Computed values

RPBE//rev-vdW-DF2 gives CH3CHO* → CH3CO* + H* on Ru/Si-terminated RuSi(110) with the CsCl structure an E_a from the adsorbed reactant of 0.42 eV and an E_TS − E(gas-phase reactant) of 0.48 eV.
scalar-relativistic r2SCAN predicts that the isolated neutral He–Li diatomic system (lowest electronic state found, unrestricted calculation) has a number of unpaired electrons (n_α − n_β) at r = 2 Å of 1, a number of unpaired electrons (n_α − n_β) at r = 2.2 Å of 1, a number of unpaired electrons (n_α − n_β) at r = 2.4 Å of 1, a number of unpaired electrons (n_α − n_β) at r = 2.6 Å of 1, a number of unpaired electrons (n_α − n_β) at r = 2.8 Å of 1 and a number of unpaired electrons (n_α − n_β) at r = 3 Å of 1.
RPBE on rescaled r2SCAN geometries predicts that a free-standing 1.12 nm thick (111) film of AlRu (space group Pm-3m, cubic) (13 atomic layers, Al-terminated on both sides, ordered N adlayer of 6.5 atoms/nm² on the top surface) has a Fermi-level DOS normalized per conductor atom of 0.854 states/(eV atom).
HSE06 on r2SCAN geometries predicts that an O atom (bonded to 1 In, 1 Ga and 2 Zn; 3.10 Å from the defect) at interstitial H (charge -1; as a hydroxyl; nearest metals Ga at 2.4 Å, Zn at 2.5 Å, In at 3.1 Å, Ga at 3.4 Å and Zn at 3.6 Å) in low-density amorphous InGaZnO4 (5.53 g/cm³) (remark: such values missed their lab check; a learned potential made the glass; metals trap two of the electrons, and in HSE06 such forms are almost never as stable as charge +1; includes a lasting rearrangement of the glass) has a ¹⁷O quadrupole coupling C_Q (eQV_zz/h) of 4.25 MHz.
rev-vdW-DF2 gives Ag substituting for one Rh atom in the first layer of the Rh(111) surface a vertical position of Ag above the clean surface's outermost atoms of 0.36 angstrom, a distance of Ag from the ideal lattice position of 0.36 angstrom, a distance between Ag and the closest Rh atom of 2.76 angstrom, a QTAIM charge of Ag of 0.00 e and a maximum host-atom displacement Δr_max of 0.05 angstrom.
r2SCAN+rVV10 gives the etch step CF3I(g) → CF2 (on 1 N) + F (on 1 Si) + I (on 1 Si) (CF3I breaking its C-I bond) on uncovered (0001) surface of beta-phase Si3N4 (in-plane cell area of 1.50 nm²) (remark: the surface is metastable, as it has a lower form) a zero-point energy term ΔZPE in the reaction barrier from the adsorbed state of -0.03 eV, a ZPE correction to E_TS (referenced to the separated reactants) of -0.01 eV, a ZPE correction to the reactant adsorption energy of 0.02 eV and a zero-point vibrational energy (ZPVE) contribution to the reaction energy from isolated reactants to product of 0.08 eV.
transition-state theory with Eckart tunneling on r2SCAN-D4//ωB97X-D3(BJ) gives the gas-phase reaction CoCp(CO) + SiH3NHSiH3 → CoH(N(SiH3)2)Cp(CO) (second reactant: a molecular model of an imide bridge; surface modeled: silicon nitride) (remark: not checked against measurements; needs a change of spin, so may be far slower) a log10 of the high-pressure rate constant k_∞ (cm³ molecule⁻¹ s⁻¹) on the singlet potential energy surface at T = 100 °C of -20.5, a log10 of the high-pressure rate constant k_∞ (cm³ molecule⁻¹ s⁻¹) on the singlet potential energy surface at T = 200 °C of -19.7, a log10 of the high-pressure rate constant k_∞ (cm³ molecule⁻¹ s⁻¹) on the singlet potential energy surface at T = 300 °C of -19.1 and a log10 of the high-pressure rate constant k_∞ (cm³ molecule⁻¹ s⁻¹) on the singlet potential energy surface at T = 400 °C of -18.7.
r2SCAN+rVV10 gives the reaction O-H* + HfCp2Me2 → O-Hf(C5H5)2Me* + CH4 (first ligand exchange) on α-cristobalite SiO2(101) terminated by 4.9 non-geminal single silanol groups per nm² (surface supercell of 1.63 nm²) a Bader atomic charge Q(H) of the reacting atom in the transition-state structure of 0.57 e, a Bader atomic charge Q(Hf) of the reacting atom in the transition-state structure of 2.19 e and a Bader atomic charge Q(C) of the reacting atom in the transition-state structure of -0.48 e.
RPBE//r2SCAN+rVV10 gives the etch step *ReCl3 + *Cl → ReCl4(g) (the Re is an adatom, and takes Cl from the terrace) on Re(0001) with 5.7×10¹⁴ Cl/cm² on its terrace (cell area 1.05 nm²) (remark: not checked against measurements; the open-shell product is less sure) an overall energy barrier, desorption included (largest energy rise from any state to any later state) of 2.06 eV.
optB88-vdW//rev-vdW-DF2 predicts that the reaction Mo((CH3)3CN)2(N(CH3)2)2* → Mo(CH3C(CH2)(CH3)N)((CH3)3CN)(N(CH3)2)2* + H* on Mo(321) (remark: this method puts whole depositions too far uphill) has a reaction energy with each species adsorbed separately of -1.07 eV.
DFT-PBEsol predicts that Y-substituted rutile TiO2 with interstitial lithium (8-f.u. supercell, 2 Y_Ti, 2 Li_i) (lowest arrangement found, stress-free, space group Ima2, the ideal rutile cell's axes a ≤ b, single domain at 0 K and fixed strain) (remark: the same calculation in r2SCAN+rVV10 missed its lab check; functionals disagree on how polar it is; the cell is polar, so this may be a frozen ferroelectric's response; undoped rutile TiO2 comes out much too soft) has an effective k value along c over ±1 MV/cm of 51.2, an electric polarisation induced by a 1 MV/cm field in the less polarisable sense of the c axis of 4.12 μC/cm2, a volumetric energy density stored at a c-axis bias of 1 MV/cm of the stiffer polarity of 2.02 J/cm³, a change in c-axis polarization on applying 1 MV/cm along c with the softer polarity of 4.76 μC/cm2 and an electrostatic energy density stored under a field of 1 MV/cm applied in the softer sense of the c axis of 2.46 J/cm³.
DFT-HSE06 predicts that Al on As's site in monoclinic As2Se3 (space group P21/c) (on the 4e site with 3 Se neighbours at a mean 2.42 Å, with the pure elements as reservoirs) (remark: a lower state may be missing; not checked against measurements) has an E_f(q = -2, E_F = E_VBM) of 2.27 eV.